When Al2B6N5P3 (P3m1) is calculated with r2SCAN, the lattice constant a is 2.953 angstrom, the c lattice constant is 19.71 angstrom, the crystallographic density D_x is 3.144 g/cm³, the mean NN distance is 1.709 angstrom, the shortest B–X distance (X in the first shell) is 1.555 angstrom and the d_max from B to its first coordination shell is 1.966 angstrom. We ran r2SCAN on hexagonal CaMgGe (P-62m, hexagonal) ([0001] axis strained uniaxially by +1.6%) and found that its lattice constant a is 7.285 angstrom, its c lattice constant is 4.548 angstrom, its crystallographic density D_x is 3.265 g/cm³, its mean NN distance is 2.892 angstrom, its shortest Mg–X distance (X in the first shell) is 2.771 angstrom and its d_max from Mg to its first coordination shell is 3.520 angstrom. When orthorhombic Th4N2Bi2SO (C222, orthorhombic) (+0.5% equibiaxial strain in (100)) is calculated with HSE06, the lattice constant a is 5.913 angstrom, the lattice parameter b is 13.29 angstrom, the c lattice constant is 5.962 angstrom, the crystallographic density D_x is 10.08 g/cm³, the mean NN distance is 2.621 angstrom and the shortest N–X distance (X in the first shell) is 2.462 angstrom. When monoclinic C5H4N2Se2 (P21/m, monoclinic) (+1% equibiaxial strain in (010)) is calculated with r2SCAN+D3(BJ), the lattice constant a is 6.876 angstrom, the lattice parameter b is 5.605 angstrom, the c lattice constant is 8.283 angstrom, the crystallographic density D_x is 2.666 g/cm³, the mean NN distance is 1.259 angstrom and the shortest H–X distance (X in the first shell) is 1.025 angstrom. When Sr3ZnSb2O9 (P-3m1) is calculated with HSE06, the lattice constant a is 5.654 angstrom, the c lattice constant is 6.975 angstrom, the crystallographic density D_x is 6.155 g/cm³ and the mean NN distance is 2.125 angstrom. We ran r2SCAN on cubic Mo2IrNiSi2 (F-43m, cubic) and found that its lattice constant a is 11.39 angstrom, its crystallographic density D_x is 8.972 g/cm³, its mean NN distance is 2.409 angstrom, its shortest Ir–X distance (X in the first shell) is 2.453 angstrom and its d_max from Ir to its first coordination shell is 2.566 angstrom. We ran r2SCAN on Ir3AgCu4 (Cm) (-1% biaxial strain in the (001) plane) and found that its lattice constant a is 18.07 angstrom, its lattice parameter b is 2.660 angstrom, its c lattice constant is 4.567 angstrom, its crystallographic density D_x is 14.61 g/cm³, its mean NN distance is 2.593 angstrom and its shortest Cu–X distance (X in the first shell) is 2.593 angstrom. We ran r2SCAN+rVV10 on CdI2-type NiO2 (P-3m1 starting geometry) and found that its lattice constant a is 2.779 angstrom, its c lattice constant is 4.299 angstrom, its crystallographic density D_x is 5.236 g/cm³, its mean NN distance is 1.861 angstrom and its shortest Ni–X distance (X any atom) is 1.861 angstrom. When tetragonal MgCu2F12 (P-4m2, tetragonal) (under 2 GPa) is calculated with r2SCAN+D3(BJ), the lattice constant a is 5.520 angstrom, the c lattice constant is 5.923 angstrom, the crystallographic density D_x is 3.490 g/cm³, the mean NN distance is 1.802 angstrom, the shortest Cu–X distance (X in the first shell) is 1.735 angstrom and the d_max from Cu to its first coordination shell is 1.785 angstrom. When tetragonal Nb6MoRu (I4/mmm, tetragonal) is calculated with r2SCAN, the lattice constant a is 4.567 angstrom, the c lattice constant is 13.06 angstrom, the crystallographic density D_x is 9.199 g/cm³, the mean NN distance is 2.790 angstrom, the shortest Mo–X distance (X in the first shell) is 2.779 angstrom and the d_max from Mo to its first coordination shell is 2.779 angstrom. We ran r2SCAN on monoclinic IrSi (P21/c, monoclinic) (-2.4% equibiaxial strain in (001)) and found that its lattice constant a is 4.494 angstrom, its lattice parameter b is 4.428 angstrom, its c lattice constant is 5.871 angstrom, its crystallographic density D_x is 13.50 g/cm³, its mean NN distance is 2.388 angstrom and its shortest Ir–X distance (X in the first shell) is 2.388 angstrom. Measurements on unstrained IrSi (Pnma) find a density of 13.1 g/cm³. We ran PBEsol on orthorhombic TiV5 (Cmmm, orthorhombic) and found that its lattice constant a is 4.309 angstrom, its lattice parameter b is 12.56 angstrom, its c lattice constant is 2.995 angstrom, its crystallographic density D_x is 6.199 g/cm³ and its mean NN distance is 2.518 angstrom. We ran r2SCAN+rVV10 on trigonal Mo2VSe2Te4 (P3m1, trigonal) (-1% equibiaxial strain in (0001)) and found that its lattice constant a is 3.447 angstrom, its c lattice constant is 21.36 angstrom, its crystallographic density D_x is 6.882 g/cm³, its mean NN distance is 2.647 angstrom, its shortest Mo–X distance (X in the first shell) is 2.707 angstrom and its d_max from Mo to its first coordination shell is 2.709 angstrom. When tetragonal V5RhSi2 (P-4m2, tetragonal) is calculated with r2SCAN, the lattice constant a is 4.647 angstrom, the c lattice constant is 4.735 angstrom, the crystallographic density D_x is 6.719 g/cm³ and the mean NN distance is 2.393 angstrom. We ran r2SCAN on tetragonal Cd5SeTe4 (I-4, tetragonal) and found that its lattice constant a is 10.23 angstrom, its c lattice constant is 6.472 angstrom, its crystallographic density D_x is 5.642 g/cm³, its mean NN distance is 2.754 angstrom, its shortest Cd–X distance (X in the first shell) is 2.678 angstrom and its d_max from Cd to its first coordination shell is 2.842 angstrom. We ran r2SCAN on LaAu6Si2 (P4/mmm) (-1.6% biaxial strain in the (001) plane) and found that its lattice constant a is 4.372 angstrom, its c lattice constant is 8.777 angstrom, its crystallographic density D_x is 13.63 g/cm³, its mean NN distance is 2.662 angstrom, its shortest La–X distance (X in the first shell) is 3.273 angstrom and its d_max from La to its first coordination shell is 3.313 angstrom.